{"formula": "HfZrSnSe2S4", "case": "nanosheet", "xc": "GGA-PBEsol", "calculated E_gap [eV]": 0.69}